Computed values

OFR2 predicts that AgBi3Te4 (I4/mmm, No. 139) has a density of states within about 0.4 eV of the Fermi level of 0.509 states/eV per atom.